First-principles data

## Ru(cyclo[C(CH2CH2)CHCHCHCH]) adsorbed on Al/Ru-terminated RuAl(110)
rev-vdW-DF2 results
shortest bond from adsorbate Ru to surface Ru: 2.40 Å
shortest bond from adsorbate Ru to surface Al: 2.52 Å
shortest bond from adsorbate C to surface Ru: 2.20 Å
shortest bond from adsorbate H to surface Ru: 1.86 Å
longest C-H bond length within the adsorbate: 1.21 Å
longest C-C bond length within the adsorbate: 1.51 Å